PET-OMat-S (machine-learned potential) gives VCrFe intermetallic (space group No. 129) a lowest q = 0 optical phonon frequency ν_opt (minus sign if imaginary) of 129.1 cm^-1.